DFT results

rev-vdW-DF2 gives Ni(acac)2 adsorbed on Ni/Si-terminated NiSi(111) precovered with 1.3 acac per nm² (1.54 nm² cell, acac: acetylacetonate) a nearest-neighbour Ni_ads–Si_surf distance of 2.23 Å, a d_min(Ni_ads-Ni_surf) of 2.43 Å, a nearest-neighbour C_ads–Si_surf distance of 2.00 Å, a nearest-neighbour O_ads–Si_surf distance of 1.72 Å, a r_max(C–C), adsorbate-internal bonds of 1.53 Å and a largest C-O bond length inside the adsorbate of 1.44 Å.
rev-vdW-DF2 predicts that Ni(cyclo[CCHCHCHCH])(NO) adsorbed on Ni-terminated δ-Ni2Si(100) (axes b < a < c) has a nearest-neighbour Ni_ads–Si_surf distance of 2.26 Å, a d_min(Ni_ads-Ni_surf) of 2.44 Å, a nearest-neighbour C_ads–Ni_surf distance of 2.10 Å, a nearest-neighbour N_ads–Ni_surf distance of 1.82 Å, a d(Ni–C) in the adsorbate of 1.94 Å and a r_max(C–C), adsorbate-internal bonds of 1.46 Å.